compound; space group; theory; remark; formation enthalpy [eV per atom]
Cd3HgSe6Zn2; P1; DFT-PBEsol; -; -0.53
GaInO3; Cmc2_1; HSE06+D3(BJ); -; -1.78
Cd5Se4Te; C2/m; DFT (LDA); -; -0.40
KBeAs; P-6m2; DFT-PBEsol; -; -0.39
PScSe; I4/mmm; DFT-PBEsol; -; -1.31
Cs3Rb3Au2Br4; C2/m; DFT-PBEsol; -; -1.27
Zr3S4Se2; P3m1; HSE06+D3(BJ); doubtful: it includes the strain energy of another functional's geometry; -1.73
Al3Ta2W; R-3m; rev-vdW-DF2; -; -0.14
CoCu2Ni; P4/mmm; RPA@PBEsol; doubtful: it includes the strain energy of another functional's geometry; 0.12
Al2Hf2Ni3Zn; P-4m2; r²SCAN+rVV10; -; -0.54
C6HfMoSi4; Pmm2; DFT (LDA); doubtful: it includes the strain energy of another functional's geometry; -0.03
Sc2SeTe; P-6m2; DFT-HSE06; doubtful: it includes the strain energy of another functional's geometry; -1.51
BaWSe4; I41/a; DFT (LDA); -; -0.75
HgMg2Zr2; I4/mmm; DFT-HSE06; -; -0.07
Ga5B3N6As2; P3m1; MACE-MPA-0 (machine-learned potential); -; -0.15
AuSbSn; F-43m; MS-B86bl; -; -0.11